Simulation summary

formula & symmetry & system & functional & remark & result \\
\hline
CoSe (cobalt(II) selenide) & Cmcm, No. 63 & +2% biaxial strain in the (001) plane, other dimensions held & MACE-MPA-0 (machine-learned potential) & - & energy relative to the unstrained cell 10.32 meV/atom; mean in-plane stress, positive in tension 5.158 GPa \\
CSi₃ & P4̄m2, No. 115 & +6.75% shear strain between [100] and [001] & DFT (r2SCAN) & doubtful: it includes the strain energy of another functional's geometry & energy relative to the unstrained cell 26.16 meV/atom \\
Ag2InGaTe4 & Fmm2 & +3.6% uniaxial strain along [010], other dimensions held & DFT (LDA) & - & energy relative to the unstrained cell 8.847 meV/atom; uniaxial stress, positive in tension 2.561 GPa \\
Sr2HfSnO6 & I4/m & +3% biaxial strain in the (001) plane & DFT-PBEsol & - & energy relative to the unstrained cell 20.22 meV/atom; mean in-plane stress, positive in tension 8.021 GPa \\
In₄Sb₃I₃ & P2/m, No. 10 & -1.5% biaxial strain in the (001) plane & PET-MAD-S 1.6 (machine-learned potential) & - & energy relative to the unstrained cell 2.385 meV/atom; mean in-plane stress, positive in tension -0.744 GPa \\
Fe₄Co₂PtNi & Amm2, No. 38 & -3.6% uniaxial strain along [100], other dimensions held & EAM (force field) & doubtful: it relaxed to a cell whose proportions differ from the given one's by over 8% & energy relative to the unstrained cell 11.52 meV/atom; uniaxial stress, positive in tension -9.147 GPa \\
monoclinic hafnium oxide & - & -1.5% biaxial strain in the (100) plane & DFT-PBEsol & - & energy relative to the unstrained cell 6.421 meV/atom; mean in-plane stress, positive in tension -6.100 GPa \\
Bi2O3 & Fd-3m & -0.5% biaxial strain in the (111) plane & r2SCAN+D3(BJ) & - & energy relative to the unstrained cell 0.377 meV/atom; mean in-plane stress, positive in tension -0.428 GPa \\
rock-salt tin telluride & Fm3̄m, No. 225 & +2% biaxial strain in the (001) plane, other dimensions held & WC & - & energy relative to the unstrained cell 10.43 meV/atom; mean in-plane stress, positive in tension 2.485 GPa \\
2H-barium manganite & P6₃/mmc, No. 194 & +2% biaxial strain in the (10-10) plane, other dimensions held & SevenNet-0 (machine-learned potential) & not the ground state & energy relative to the unstrained cell 6.769 meV/atom; mean in-plane stress, positive in tension 3.563 GPa \\
Hf₄Zr₃Sn & Pmm2, No. 25 & -1.5% uniaxial strain along [010] & MACE-MPA-0 (machine-learned potential) & - & energy relative to the unstrained cell 2.146 meV/atom; uniaxial stress, positive in tension -2.059 GPa \\
PtCu₅ & C2/m, No. 12 & -0.5% uniaxial strain along [001] & MEAM (force field) & - & energy relative to the unstrained cell 0.110 meV/atom; uniaxial stress, positive in tension -0.594 GPa \\